DFT results

When BaSrZr2O6 (space group #25) (uniaxial [001] strain of -1.2%) is calculated with DFT-LDA (remark: doubtful: the cell's symmetry or starting geometry may have kept it from a lower structure), the electron band mass is 0.47 m_e.
We ran SCAN on CsCuCl3 (space group #20) (ε_biax = +1% in the (001) plane) (remark: doubtful) and found that its electron band mass is 4.43 m_e.
When h-BN (uniaxial [1-100] strain of -1.5%) is calculated with GFN1-xTB (tight binding), the electron band mass is 0.71 m_e.
When Cd3MgSe3Te (space group #156) is calculated with GGA-PBEsol, the electron band mass is 0.08 m_e.
We ran r²SCAN on TiO2 (space group #154) and found that its electron band mass is 1.21 m_e. As measured, TiO2 (anatase, I41/amd) has an electron mass of 1 m_e (single crystal).
When TiSn2S3Se3 (space group #156) (ε_biax = +1.6% in the (0001) plane) is calculated with r²SCAN+rVV10 (remark: doubtful), the electron band mass is 0.89 m_e.
We ran LAK on In4GaP5 (space group #44) (uniaxial [001] strain of -3.6%) and found that its electron band mass is 0.13 m_e.
We ran GGA-PBE on Pb3ZrTi2O9 (space group #6) (ε_biax = +1.2% in the (001) plane) (remark: doubtful) and found that its electron band mass is 1.00 m_e.
When Hf2ZrTiO8 (space group Pmm2) (at 15 GPa) is calculated with optB88-vdW (remark: doubtful: the differences between the cells may be largely numerical noise or rounding), the electron band mass is 1.24 m_e.
We ran BLYP on SnGeSi2O8 (space group Imm2) and found that its electron band mass is 0.33 m_e.
When zircon-type ZrSiO4 (under biaxial strain of +1.5% in the (001) plane, other dimensions fixed) is calculated with GGA-PBEsol (remark: doubtful), the electron band mass is 3.46 m_e.
When InGa3Se4 (space group P3m1) (-1% biaxial strain in the (0001) plane) is calculated with r²SCAN+rVV10, the electron band mass is 0.14 m_e.
When a freestanding sheet of GaTe is calculated with r²SCAN+D3(BJ), the electron band mass is 0.27 m_e.
When Cs2RbInF6 (space group #225) (under uniaxial strain of -4.5% in the [111] direction, other dimensions fixed) is calculated with GGA-PBEsol, the electron band mass is 0.49 m_e.
We ran r²SCAN on KTaO3 (space group Pm-3m) (-3% uniaxial strain along [111]) (remark: doubtful: the result may have an error that comes from the set-up or the analysis) and found that its electron band mass is 0.42 m_e. In experiments on unstrained KTaO3 (perovskite, Pm-3m), the electron mass is 0.8 m_e (density-of-states, Seebeck coefficient).
When LiAlO2 (space group #92) (under biaxial strain of +1.6% in the (001) plane, other dimensions fixed) is calculated with GGA-PBEsol, the electron band mass is 0.47 m_e.
We ran GGA-PBEsol on InGa2AlO6 (space group R3) (-3% uniaxial strain along [11-20]) and found that its electron band mass is 0.26 m_e.
When KLiTa2O6 (space group #146) (under uniaxial strain of +3% in the [0001] direction, other dimensions fixed) is calculated with GGA-PBE, the electron band mass is 0.67 m_e.
We ran GGA-PBEsol on WTeMoO9 (space group #156) (strained +1.5% in shear between [0001] and [1-100]) and found that its electron band mass is 0.66 m_e.
We ran AM05 on SiSn (space group R3m) and found that its electron band mass is 0.12 m_e.
We ran MS2 on Cs2SnSe3 (space group #12) and found that its electron band mass is 0.45 m_e.
When GeZr2O6 (space group C2) is calculated with GGA-PBE, the electron band mass is 0.72 m_e.
We ran r²SCAN on TaTi2VO8 (space group #8) and found that its electron band mass is 2.21 m_e.
When Zn6STe5 (space group Cm) is calculated with DFT-LDA, the electron band mass is 0.09 m_e.